Computed values

At the r2SCAN level, ordered In0.8Al0.1Ga0.1P0.4Sb0.6 (C2) shows a mixing enthalpy with respect to Imm2 In4AlP2Sb3 and Imm2 In4GaP2Sb3 of 0.327 meV per atom.